Simulation summary

Crystal, Functional, Remark, Result
orthorhombic Pd₂B(010) deposited on rhombohedral BaTiO₃(112̄0), r²SCAN+rVV10, -, minimum distance across the interface d_min 1.35 Å; interface dipole barrier 1.02 eV
tetragonal MoO₂(001) contact to cubic CaTe(100), r²SCAN+rVV10 with HSE06 band edges, this method failed a lab check: a barrier's change between two metals on one substrate, Ec − EF at the interface 1.85 eV; EF − Ev at the interface 0.18 eV